{"formula": "Ni3CoGeSi3", "sg": "R3", "case": "Al-for-Ge substitution, substitution level 1/4", "xc": "TM", "remark": "doubtful: it includes the strain energy of another functional's geometry", "substitutional energy [eV]": -1.23}